Relaxed structures from a DFT study of Mo on Si's site at the C core of the 90° Shockley partial in SiC (F-43m)

They can include metastable forms and reference structures, such as a clean host or a free molecule. Learned potentials proposed many of the starting structures, and made any amorphous part.

The defect in the perfect supercell (C288MoSi287, net moment 2 μB), relaxed in r2SCAN:
576
Lattice="16.0065 -15.0911 0 16.0065 15.0911 0 0 0 12.3218" pbc="T T T"
C 16.007 -13.204 0
Si 17.785 -12.576 0
C 12.449 -10.686 0
C 17.782 -10.691 0
Si 14.227 -10.059 0
Si 19.56 -10.063 0
C 8.892 -8.172 0
C 14.226 -8.174 0
C 19.556 -8.177 0.001
Si 10.67 -7.544 0
Si 16.004 -7.546 0
Si 21.333 -7.55 0.002
C 10.67 -5.658 0
C 16.002 -5.66 0
C 21.314 -5.661 0.011
Si 7.115 -5.029 0
Si 12.448 -5.031 0
Si 17.779 -5.031 0.001
Si 23.087 -5.031 0.016
C 7.115 -3.144 0
C 12.449 -3.145 0
C 17.783 -3.145 0
C 23.116 -3.141 0.003
C 28.461 -3.142 0.001
Si 3.559 -2.515 0
Si 8.893 -2.515 0
Si 14.228 -2.516 0
Si 19.561 -2.515 0.001
Si 24.888 -2.483 0.016
C 3.558 -0.629 0
C 8.893 -0.63 0
C 14.229 -0.631 0
C 19.563 -0.628 0
C 24.891 -0.601 0.011
C 30.238 -0.626 0
Si 0.002 0.001 0.001
Si 5.336 -0.001 0
Si 10.672 -0.002 0
Si 16.007 -0.001 0
Si 21.341 0.002 0.001
Si 26.678 0.01 0.002
C 5.335 1.885 0
C 10.672 1.884 0
C 16.007 1.885 0
C 21.342 1.888 0
C 26.677 1.894 0.001
Si 7.114 2.512 0.001
Si 12.451 2.511 0
Si 17.785 2.515 0
Si 23.119 2.521 0.001
Si 28.457 2.52 0
C 7.113 4.397 0
C 12.452 4.396 0.001
C 17.786 4.401 0
C 23.12 4.406 0
Si 8.892 5.024 0.001
Si 14.23 5.028 0.001
Si 19.564 5.031 0
Si 24.898 5.034 0
C 8.892 6.912 0.001
C 14.231 6.915 0.001
C 19.565 6.917 0
Si 10.684 7.516 0.019
Si 16.009 7.545 0.001
Si 21.343 7.547 0
C 16.013 9.432 0.001
C 21.344 9.433 0
Si 12.482 10.059 0.018
Si 17.79 10.061 0
C 17.788 11.947 0
Si 14.234 12.578 0.001
C 10.742 9.382 0.117
Si 15.117 -12.576 1.54
C 15.116 -10.69 1.54
C 20.452 -10.69 1.54
Si 11.559 -10.059 1.541
Si 16.894 -10.061 1.541
C 11.559 -8.173 1.541
C 16.892 -8.175 1.541
C 22.23 -8.175 1.54
Si 8.003 -7.544 1.54
Si 13.337 -7.545 1.54
Si 18.669 -7.546 1.542
C 8.004 -5.658 1.54
C 13.337 -5.659 1.54
C 18.663 -5.66 1.544
C 24.007 -5.659 1.543
Si 9.782 -5.03 1.54
Si 15.114 -5.031 1.541
Si 20.437 -5.03 1.547
C 4.448 -3.143 1.54
C 9.782 -3.144 1.54
C 15.116 -3.145 1.54
C 20.448 -3.143 1.542
C 25.787 -3.141 1.542
Si 6.226 -2.515 1.54
Si 11.56 -2.516 1.54
Si 16.894 -2.516 1.54
Si 22.226 -2.512 1.543
Si 27.567 -2.514 1.54
C 0.891 -0.628 1.541
C 6.226 -0.629 1.54
C 11.561 -0.63 1.54
C 16.895 -0.629 1.54
C 22.229 -0.625 1.542
C 27.566 -0.627 1.54
Si 2.669 0 1.541
Si 8.004 -0.001 1.541
Si 13.34 -0.003 1.54
Si 18.673 0 1.54
Si 24.004 0.014 1.547
Si 29.346 0.001 1.54
C 2.668 1.887 1.54
C 8.004 1.885 1.541
C 13.341 1.883 1.54
C 18.674 1.886 1.54
C 24.006 1.897 1.544
C 29.345 1.887 1.54
Si 4.446 2.515 1.54
Si 9.783 2.512 1.541
Si 15.118 2.513 1.54
Si 20.452 2.517 1.54
Si 25.787 2.52 1.542
C 9.784 4.397 1.542
C 15.119 4.399 1.54
C 20.453 4.403 1.54
C 25.787 4.406 1.541
Si 6.224 5.029 1.54
Si 11.566 5.016 1.547
Si 16.897 5.03 1.54
Si 22.231 5.033 1.541
C 16.899 6.916 1.54
C 22.232 6.919 1.54
Si 8.003 7.545 1.54
Si 13.347 7.54 1.545
Si 18.677 7.546 1.54
C 18.678 9.432 1.54
Si 15.133 10.06 1.547
Si 20.456 10.062 1.54
C 15.123 11.947 1.542
Si 16.9 12.577 1.541
Si 25.79 -5.032 1.571
C 11.572 6.894 1.555
C 13.365 9.429 1.555
C 16.006 -13.205 3.081
Si 17.785 -12.576 3.081
C 12.448 -10.689 3.081
C 17.784 -10.69 3.081
Si 14.226 -10.061 3.081
Si 19.562 -10.061 3.081
C 8.892 -8.172 3.081
C 14.226 -8.175 3.081
C 19.561 -8.175 3.081
Si 10.67 -7.545 3.081
Si 16.003 -7.546 3.081
Si 21.34 -7.545 3.081
C 10.67 -5.659 3.08
C 16.001 -5.66 3.082
C 21.337 -5.659 3.082
Si 7.115 -5.029 3.08
Si 12.448 -5.031 3.08
Si 17.778 -5.03 3.083
Si 23.116 -5.029 3.083
C 7.115 -3.143 3.081
C 12.449 -3.145 3.08
C 17.782 -3.144 3.081
C 23.118 -3.142 3.081
C 28.457 -3.145 3.081
Si 3.56 -2.514 3.081
Si 8.893 -2.515 3.081
Si 14.227 -2.517 3.08
Si 19.56 -2.514 3.082
Si 24.896 -2.511 3.083
C 3.558 -0.628 3.081
C 8.893 -0.63 3.081
C 14.229 -0.631 3.08
C 19.561 -0.628 3.081
C 24.896 -0.624 3.082
C 30.235 -0.629 3.081
Si 0.001 0 3.081
Si 5.337 0 3.081
Si 10.672 -0.002 3.081
Si 16.006 -0.001 3.08
Si 21.339 0.003 3.082
Si 26.676 0.002 3.081
C 5.336 1.887 3.081
C 10.673 1.883 3.081
C 16.008 1.885 3.08
C 21.34 1.889 3.081
C 26.676 1.888 3.081
Si 7.115 2.515 3.081
Si 12.453 2.508 3.082
Si 17.785 2.515 3.08
Si 23.118 2.522 3.083
Si 28.455 2.516 3.081
C 7.115 4.401 3.08
C 12.455 4.391 3.084
C 17.787 4.401 3.08
C 23.119 4.407 3.082
Si 8.894 5.029 3.081
Si 14.232 5.026 3.082
Si 19.564 5.031 3.08
Si 24.898 5.033 3.081
C 8.894 6.916 3.081
C 14.235 6.912 3.083
C 19.566 6.917 3.08
Si 10.675 7.54 3.085
Si 16.012 7.544 3.082
Si 21.343 7.548 3.08
C 10.676 9.429 3.099
C 16.019 9.431 3.084
C 21.345 9.434 3.08
Si 12.456 10.059 3.085
Si 17.793 10.061 3.082
C 17.789 11.947 3.081
Si 14.23 12.575 3.081
Si 15.117 -12.576 4.621
C 15.116 -10.69 4.621
C 20.453 -10.689 4.621
Si 11.559 -10.06 4.621
Si 16.895 -10.061 4.621
C 11.559 -8.174 4.621
C 16.893 -8.175 4.621
C 22.231 -8.174 4.621
Si 8.003 -7.543 4.621
Si 13.336 -7.546 4.621
Si 18.672 -7.546 4.621
C 8.004 -5.658 4.621
C 13.335 -5.66 4.621
C 18.67 -5.659 4.621
C 24.008 -5.658 4.621
Si 9.782 -5.03 4.621
Si 15.113 -5.031 4.621
Si 20.448 -5.03 4.621
Si 25.789 -5.03 4.621
C 4.449 -3.143 4.621
C 9.782 -3.144 4.621
C 15.115 -3.145 4.621
C 20.45 -3.143 4.621
C 25.787 -3.143 4.621
Si 6.227 -2.514 4.621
Si 11.56 -2.516 4.621
Si 16.893 -2.515 4.621
Si 22.228 -2.513 4.621
Si 27.567 -2.515 4.621
C 0.89 -0.629 4.621
C 6.226 -0.628 4.621
C 11.561 -0.631 4.621
C 16.895 -0.629 4.621
C 22.229 -0.626 4.621
C 27.566 -0.628 4.621
Si 2.669 0 4.621
Si 8.004 0 4.621
Si 13.34 -0.004 4.621
Si 18.672 0.001 4.621
Si 24.007 0.004 4.621
Si 29.345 0 4.621
C 2.668 1.887 4.621
C 8.004 1.886 4.621
C 13.342 1.879 4.621
C 18.674 1.887 4.621
C 24.008 1.89 4.621
C 29.345 1.887 4.621
Si 4.447 2.515 4.621
Si 9.783 2.513 4.621
Si 15.119 2.512 4.621
Si 20.451 2.517 4.621
Si 25.787 2.517 4.621
C 9.784 4.4 4.621
C 15.121 4.397 4.621
C 20.452 4.404 4.621
C 25.787 4.403 4.621
Si 6.225 5.03 4.621
Si 11.565 5.024 4.621
Si 16.899 5.029 4.621
Si 22.23 5.035 4.621
C 11.566 6.911 4.621
C 16.901 6.915 4.621
C 22.231 6.92 4.621
Si 8.004 7.545 4.621
Si 13.345 7.542 4.621
Si 18.678 7.546 4.621
C 13.347 9.429 4.621
C 18.682 9.432 4.621
Si 15.125 10.059 4.621
Si 20.458 10.062 4.621
C 15.12 11.946 4.621
Si 16.898 12.576 4.621
C 10.676 9.429 6.143
C 16.006 -13.205 6.161
Si 17.785 -12.576 6.161
C 12.448 -10.689 6.161
C 17.784 -10.69 6.161
Si 14.226 -10.061 6.161
Si 19.562 -10.061 6.161
C 8.892 -8.172 6.161
C 14.226 -8.175 6.161
C 19.561 -8.175 6.161
Si 10.67 -7.545 6.161
Si 16.003 -7.546 6.16
Si 21.34 -7.545 6.161
C 10.67 -5.659 6.161
C 16.001 -5.66 6.16
C 21.337 -5.659 6.16
Si 7.115 -5.029 6.161
Si 12.448 -5.031 6.161
Si 17.778 -5.03 6.159
Si 23.116 -5.03 6.159
C 7.115 -3.143 6.161
C 12.449 -3.145 6.161
C 17.782 -3.144 6.16
C 23.118 -3.142 6.16
C 28.457 -3.145 6.161
Si 3.56 -2.514 6.161
Si 8.893 -2.515 6.161
Si 14.227 -2.517 6.161
Si 19.56 -2.514 6.16
Si 24.896 -2.511 6.159
C 3.558 -0.628 6.161
C 8.893 -0.63 6.161
C 14.229 -0.632 6.162
C 19.561 -0.628 6.16
C 24.896 -0.624 6.16
C 30.235 -0.629 6.161
Si 0.001 0 6.161
Si 5.337 0 6.161
Si 10.672 -0.002 6.161
Si 16.006 -0.001 6.161
Si 21.339 0.003 6.16
Si 26.676 0.002 6.161
C 5.336 1.887 6.161
C 10.673 1.883 6.16
C 16.008 1.885 6.162
C 21.34 1.889 6.16
C 26.676 1.888 6.161
Si 7.115 2.515 6.161
Si 12.453 2.508 6.159
Si 17.785 2.515 6.161
Si 23.118 2.522 6.159
Si 28.455 2.516 6.161
C 7.114 4.401 6.161
C 12.455 4.391 6.157
C 17.787 4.401 6.162
C 23.119 4.407 6.16
Si 8.894 5.029 6.161
Si 14.232 5.026 6.16
Si 19.564 5.031 6.161
Si 24.898 5.033 6.16
C 8.894 6.916 6.161
C 14.235 6.912 6.159
C 19.566 6.917 6.162
Si 10.675 7.54 6.157
Si 16.012 7.544 6.16
Si 21.343 7.548 6.161
C 16.019 9.431 6.157
C 21.345 9.434 6.162
Si 12.456 10.059 6.157
Si 17.793 10.061 6.159
C 17.789 11.947 6.161
Si 14.23 12.575 6.161
Si 15.117 -12.576 7.701
C 15.116 -10.69 7.701
C 20.452 -10.69 7.701
Si 11.559 -10.059 7.701
Si 16.894 -10.061 7.701
C 11.559 -8.173 7.701
C 16.892 -8.175 7.7
C 22.23 -8.175 7.702
Si 8.003 -7.544 7.701
Si 13.337 -7.545 7.701
Si 18.669 -7.546 7.7
C 8.004 -5.658 7.701
C 13.337 -5.659 7.701
C 18.663 -5.66 7.697
C 24.007 -5.659 7.699
Si 9.782 -5.03 7.701
Si 15.114 -5.031 7.701
Si 20.437 -5.03 7.694
Si 25.79 -5.032 7.67
C 4.448 -3.143 7.701
C 9.782 -3.144 7.701
C 15.116 -3.145 7.701
C 20.448 -3.143 7.699
C 25.787 -3.141 7.699
Si 6.226 -2.515 7.701
Si 11.56 -2.516 7.701
Si 16.894 -2.516 7.701
Si 22.226 -2.512 7.698
Si 27.567 -2.514 7.701
C 0.891 -0.628 7.701
C 6.226 -0.629 7.701
C 11.561 -0.63 7.701
C 16.895 -0.629 7.702
C 22.229 -0.625 7.699
C 27.566 -0.627 7.702
Si 2.669 0 7.701
Si 8.004 -0.001 7.701
Si 13.34 -0.003 7.702
Si 18.673 0 7.702
Si 24.004 0.014 7.694
Si 29.346 0.001 7.702
C 2.668 1.887 7.701
C 8.004 1.885 7.701
C 13.341 1.883 7.701
C 18.674 1.886 7.702
C 24.006 1.897 7.697
C 29.345 1.887 7.701
Si 4.446 2.515 7.701
Si 9.783 2.512 7.701
Si 15.118 2.513 7.702
Si 20.452 2.517 7.701
Si 25.787 2.52 7.7
C 9.784 4.397 7.7
C 15.119 4.399 7.702
C 20.453 4.403 7.702
C 25.787 4.406 7.701
Si 6.224 5.029 7.701
Si 11.566 5.016 7.695
Si 16.897 5.03 7.702
Si 22.231 5.033 7.701
C 11.572 6.894 7.686
C 16.899 6.916 7.702
C 22.232 6.919 7.701
Si 8.003 7.545 7.701
Si 13.347 7.54 7.697
Si 18.677 7.546 7.702
C 13.365 9.429 7.687
C 18.678 9.432 7.701
Si 15.133 10.06 7.695
Si 20.456 10.062 7.702
C 15.122 11.947 7.7
Si 16.9 12.577 7.701
C 10.742 9.382 9.125
C 16.007 -13.204 9.241
Si 17.785 -12.576 9.241
C 12.449 -10.686 9.241
C 17.782 -10.691 9.241
Si 14.227 -10.059 9.241
Si 19.56 -10.063 9.241
C 8.892 -8.172 9.241
C 14.226 -8.174 9.241
C 19.556 -8.177 9.241
Si 10.67 -7.544 9.241
Si 16.004 -7.546 9.241
Si 21.333 -7.55 9.24
C 10.67 -5.658 9.242
C 16.002 -5.66 9.241
C 21.314 -5.661 9.23
Si 7.115 -5.029 9.242
Si 12.448 -5.031 9.242
Si 17.779 -5.031 9.24
Si 23.086 -5.031 9.226
C 7.115 -3.144 9.242
C 12.449 -3.145 9.242
C 17.783 -3.145 9.241
C 23.116 -3.141 9.239
C 28.461 -3.142 9.241
Si 3.559 -2.515 9.241
Si 8.893 -2.515 9.242
Si 14.228 -2.516 9.242
Si 19.561 -2.515 9.241
Si 24.888 -2.483 9.225
C 3.558 -0.629 9.241
C 8.893 -0.63 9.241
C 14.229 -0.631 9.242
C 19.563 -0.628 9.242
C 24.892 -0.602 9.23
C 30.238 -0.626 9.241
Si 0.002 0.001 9.241
Si 5.336 -0.001 9.241
Si 10.672 -0.002 9.242
Si 16.007 -0.001 9.242
Si 21.341 0.002 9.241
Si 26.678 0.01 9.24
C 5.335 1.885 9.241
C 10.672 1.884 9.241
C 16.007 1.885 9.242
C 21.342 1.888 9.242
C 26.677 1.894 9.241
Si 7.114 2.512 9.241
Si 12.451 2.511 9.242
Si 17.785 2.515 9.242
Si 23.119 2.521 9.241
Si 28.457 2.52 9.241
C 7.113 4.397 9.241
C 12.452 4.396 9.241
C 17.786 4.401 9.242
C 23.12 4.406 9.241
Si 8.892 5.024 9.24
Si 14.23 5.028 9.241
Si 19.564 5.031 9.242
Si 24.898 5.034 9.241
C 8.892 6.912 9.241
C 14.23 6.915 9.241
C 19.565 6.917 9.242
Si 10.684 7.515 9.223
Si 16.009 7.545 9.241
Si 21.343 7.547 9.242
C 16.013 9.432 9.241
C 21.344 9.433 9.242
Si 12.482 10.059 9.223
Si 17.79 10.061 9.242
C 17.788 11.947 9.241
Si 14.234 12.578 9.241
Si 15.12 -12.572 10.782
C 15.117 -10.687 10.782
C 20.446 -10.698 10.782
Si 11.56 -10.058 10.782
Si 16.895 -10.06 10.782
C 11.559 -8.173 10.782
C 16.892 -8.175 10.782
C 22.211 -8.196 10.782
Si 8.003 -7.544 10.782
Si 13.337 -7.545 10.782
Si 18.669 -7.547 10.782
C 8.004 -5.658 10.782
C 13.337 -5.659 10.782
C 18.666 -5.66 10.782
C 23.869 -5.709 10.782
Si 9.782 -5.03 10.782
Si 15.115 -5.031 10.782
Si 20.442 -5.031 10.782
Mo 25.787 -5.03 10.781
C 4.448 -3.144 10.782
C 9.782 -3.144 10.782
C 15.116 -3.145 10.782
C 20.451 -3.144 10.782
C 25.788 -2.995 10.782
Si 6.226 -2.515 10.782
Si 11.56 -2.516 10.782
Si 16.895 -2.516 10.782
Si 22.229 -2.514 10.782
Si 27.587 -2.484 10.782
C 0.89 -0.629 10.782
C 6.225 -0.629 10.782
C 11.561 -0.63 10.782
C 16.896 -0.63 10.782
C 22.231 -0.627 10.782
C 27.58 -0.602 10.782
Si 2.668 -0.001 10.782
Si 8.004 -0.001 10.782
Si 13.339 -0.002 10.782
Si 18.674 0 10.782
Si 24.007 0.011 10.782
Si 29.354 0.013 10.782
C 2.666 1.884 10.782
C 8.004 1.884 10.782
C 13.34 1.883 10.782
C 18.674 1.886 10.782
C 24.008 1.895 10.782
C 29.35 1.896 10.782
Si 4.443 2.51 10.782
Si 9.783 2.512 10.782
Si 15.118 2.514 10.782
Si 20.453 2.517 10.782
Si 25.788 2.521 10.782
C 9.783 4.398 10.782
C 15.119 4.4 10.782
C 20.453 4.403 10.782
C 25.788 4.406 10.782
Si 6.215 5.017 10.782
Si 11.563 5.023 10.782
Si 16.897 5.03 10.782
Si 22.231 5.033 10.782
C 11.563 6.91 10.782
C 16.898 6.916 10.782
C 22.231 6.919 10.782
Si 7.98 7.516 10.782
Si 13.341 7.544 10.782
Si 18.676 7.546 10.782
C 13.346 9.431 10.782
C 18.678 9.432 10.782
Si 15.125 10.06 10.782
Si 20.455 10.062 10.782
C 15.121 11.947 10.782
Si 16.899 12.576 10.782
